With r2SCAN+rVV10, we obtain for a free-standing (-101) film of 8 cation layers cut from monoclinic (P21/c) ZrO2 (with 3 × (O replaced by NH) on each face per 35 Å² cell) (remark: not checked against measurements) a mean bond length of N bound to 4 cations (inside the film) of 2.14 Å and a mean Bader charge of N bound to 4 cations (inside the film) of -1.68 e.